Calculated properties

When Ir₅MgW₄ (P4/mmm, #123) is calculated with DFT (PBEsol), the near-Fermi-level density of states (DOS, window half-width ≈ 0.2 eV) is 0.462 states/eV per atom, the G_H is 164.6 GPa, the isotropic Young's modulus in the Voigt–Reuss–Hill (VRH) scheme is 414.4 GPa, the c11 is 612.4 GPa, the c12 is 87.68 GPa and the c13 is 197.3 GPa.